crystal, symmetry, system, theory, result
Ag6Ga, C2/m, -, MACE-MPA-0 (machine-learned potential), lowest ω_opt(Γ) (< 0 if imaginary) 55.93 1/cm
Mg2HgN2, C2/m, -, DFT-r2SCAN, lowest ω_opt(Γ) (< 0 if imaginary) 53.07 1/cm
Li2LaYSe4, P2/m, -, MACE-MPA-0 (machine-learned potential), lowest ω_opt(Γ) (< 0 if imaginary) 40.27 1/cm
SnGeO4, Pmmm, "+4.5% uniaxial strain along [100], other dimensions held", DFT-HSE06, lowest ω_opt(Γ) (< 0 if imaginary) 93.36 1/cm
BaSr2MgO, P4/mmm, -, DFT-HSE06, lowest ω_opt(Γ) (< 0 if imaginary) -55.05 1/cm
Rb3K3TeS2Se3, R3, +1.5% uniaxial deformation along [1-100], DFT-HSE06, lowest ω_opt(Γ) (< 0 if imaginary) 40.34 1/cm
O1-NiO2, P-3m1, -, rev-vdW-DF2, lowest ω_opt(Γ) (< 0 if imaginary) 488.3 1/cm; average κL at 300 K 195.8 W/(m K); phonon thermal conductivity κph in the plane normal to c at 300 K 292.2 W/(m K); lattice thermal conductivity parallel to c (300 K) 2.859 W/(m K); directionally averaged lattice thermal conductivity at 300 K without isotope scattering 230.0 W/(m K)
Zr4InC2S, P-6m2, -, SevenNet-0 (machine-learned potential), lowest ω_opt(Γ) (< 0 if imaginary) 55.35 1/cm
SrRuTeO6, P312, -1.6% uniaxial deformation along [0001], DFT-HSE06, lowest ω_opt(Γ) (< 0 if imaginary) 125.0 1/cm
CrS2, Pa-3, -, DFT-PBEsol, lowest ω_opt(Γ) (< 0 if imaginary) 144.1 1/cm
Mg3BN3, P4/mmm, -1.5% isotropic strain within the (001) plane, DFT-r2SCAN, lowest ω_opt(Γ) (< 0 if imaginary) 153.3 1/cm
CaCdOS, P6_3mc, -, DFT-r2SCAN, lowest ω_opt(Γ) (< 0 if imaginary) 49.13 1/cm; one-third of the trace of the high-frequency dielectric tensor 4.586; mean long-wavelength refractive index 2.141; birefringence (ne − no) -0.047
Ga2AlBP4, P-42m, -, DFT-PBEsol, lowest ω_opt(Γ) (< 0 if imaginary) 103.4 1/cm
SrMgC2O6, R-3, -2% biaxial strain in the (0001) plane, r²SCAN+D3(BJ), lowest ω_opt(Γ) (< 0 if imaginary) 94.69 1/cm; one-third of the trace of the high-frequency dielectric tensor 2.629; mean long-wavelength refractive index 1.621; birefringence (ne − no) -0.155
Mo3S3Se2Te, P3m1, +1.6% uniaxial deformation along [1-100], PET-OMAD-S+D3(BJ) (machine-learned potential), lowest ω_opt(Γ) (< 0 if imaginary) 30.27 1/cm
Ni2AgIn3, Cmmm, -, DFT-PBEsol, lowest ω_opt(Γ) (< 0 if imaginary) 64.31 1/cm; electron-phonon coupling constant λ 0.280; electron MFP at 300 K 12.44 nm
ScIn2AlN4, Cmmm, -, DFT-r2SCAN, lowest ω_opt(Γ) (< 0 if imaginary) 78.82 1/cm
antiperovskite Sc3InN, Pm-3m, -, PET-MAD-S 1.6 (machine-learned potential), lowest ω_opt(Γ) (< 0 if imaginary) 149.2 1/cm
Sr2PtCu, R3m, in the Sr2NiCu lattice, MACE-MPA-0 (machine-learned potential), lowest ω_opt(Γ) (< 0 if imaginary) 76.01 1/cm
Be2Zn5S4Se3, R3m, -, PET-OMAD-S (machine-learned potential), lowest ω_opt(Γ) (< 0 if imaginary) 34.51 1/cm; average κL at 300 K 11.27 W/(m K); phonon thermal conductivity κph in the plane normal to c at 300 K 13.27 W/(m K); lattice thermal conductivity parallel to c (300 K) 7.253 W/(m K); directionally averaged lattice thermal conductivity at 300 K without isotope scattering 11.83 W/(m K)
MoNi4, I4/m, -, DFT-PBEsol, lowest ω_opt(Γ) (< 0 if imaginary) 205.5 1/cm
Ba2Bi2O7, Imma, -, DFT-HSE06, lowest ω_opt(Γ) (< 0 if imaginary) 39.64 1/cm
ZrIrPdAl, F-43m, -, PET-MAD-S 1.6 (machine-learned potential), lowest ω_opt(Γ) (< 0 if imaginary) 61.83 1/cm
Mg2PdNi, P4/mmm, -, AM05, lowest ω_opt(Γ) (< 0 if imaginary) 111.3 1/cm